{"compound": "Hf4Os3Ir", "space_group": "Im-3m", "system": "(111) surface", "method": "r2SCAN", "E_surf [J/m2]": 2.77}